Calculated properties

| Formula | Symmetry | Case | Functional | Remark | Binding energy Eb between the vacancy and the O interstitial (zero-point vibrations omitted, positive if binding is favourable) [eV] | Vacancy trap binding energy for the oxygen interstitial (attraction positive, r2SCAN ZPVE included) [eV] |
|---|---|---|---|---|---|---|
| vanadium aluminum carbide | P6₃/mmc | O bound to the C vacancy, nearest neighbors of O: 6 V | r2SCAN+rVV10 on rescaled r2SCAN geometries | not checked against measurements | 1.34 | 1.35 |